wurtzite AlN (space group P63mc), vacancy of Al next to a vacancy of N, charge +3, spin 3/2, about Cs symmetry by PBEsol on HSE06 geometries (remark: a state with opposed spins is lower; the ground state is unsure) → total spin population on the Al atoms 0.08 electrons, total spin population on the N atoms 2.92 electrons
alpha-Al2O3 (space group R-3c), Zn on Al's site, charge 0, spin 1/2, about C1 symmetry by HSE → total spin population on the Al atoms -0.01 electrons, total spin population on the O atoms 0.89 electrons, total spin population on the Zn atoms 0.13 electrons